* antiparallel ZrSe₂ bilayer at the midpoint of the sliding path from AbC AcB to AbC BaC, under a vertical pressure of 2 GPa, sites lettered from the bottom, anions in capitals: optB86b-vdW (remark: not checked against measurements; sensitive to the choice of valence shells) energy (enthalpy) relative to AbC AcB stacking 24.88 meV per unit cell, interlayer spacing between the facing atomic planes 2.923 Å
* bixbyite In₂O₃, diffusion of the Sn_In-V_In complex, path: the lowest for long-range travel, charge -2: r²SCAN (remark: not checked against measurements) migration barrier 2.77 eV